orthorhombic Na2CoF4 in Pbam, no. 55
functional: hybrid DFT (HSE06)
HSE06 maximum zone-center phonon frequency without the non-analytical term correction: 451 1/cm
band strength A of the most intense infrared absorption with the HSE06 hybrid functional: 275 km/mol per formula unit
volume-normalized sum of all IR mode intensities calculated with HSE06: 13.88 km/mol per Å³
HSE06 IR intensity ratio I_max/ΣI: 23 %
position of the strongest IR peak (HSE06): 267 1/cm